First-principles data

orthorhombic BiIrTe in Pca21, orthorhombic
functional: rev-vdW-DF2
calculated bandgap: 0.36 eV